Crystal & Symmetry & System & Theory & Volume [Å³/atom] \\
\hline
gamma titanium monoaluminide & - & (100) in-plane biaxial strain of -1.2% & MACE-MPA-0 (machine-learned potential) & 15.9 \\
ordered Cd$_{0.5}$Zn$_{0.5}$Se & P3m1 & - & PBE+D3 & 25.6 \\